Calculations on monoclinic hafnium tin oxide (Hf3SnO8) [P2, No. 3] with G₀W₀@r2SCAN, before the exciton yield a one-shot GW bandgap before subtracting the exciton binding energy of 6.07 eV.
With G₀W₀@r2SCAN, before the exciton, we obtain for rutile GeO2 a one-shot GW bandgap before subtracting the exciton binding energy of 4.50 eV.
With G₀W₀@r2SCAN, before the exciton, we obtain for GaAlO3 [R32] a one-shot GW bandgap before subtracting the exciton binding energy of 7.06 eV.
With G₀W₀@r2SCAN, before the exciton, we obtain for scheelite-type HfGeO4 a one-shot GW bandgap before subtracting the exciton binding energy of 6.86 eV.
With G₀W₀@r2SCAN, before the exciton, we obtain for tetragonal GaOF [P4_12_12, No. 92] a one-shot GW bandgap before subtracting the exciton binding energy of 6.32 eV.
Calculations on beta-La2WO6 [P212121] with G₀W₀@r2SCAN, before the exciton yield a one-shot GW bandgap before subtracting the exciton binding energy of 5.17 eV.
Calculations on rhombohedral tin oxide (Sn2O3) [R-3, No. 148] with G₀W₀@r2SCAN, before the exciton yield a one-shot GW bandgap before subtracting the exciton binding energy of 4.43 eV.
Calculations on trigonal CaAlSiH [P3m1, No. 156] with G₀W₀@r2SCAN, before the exciton yield a one-shot GW bandgap before subtracting the exciton binding energy of 1.17 eV.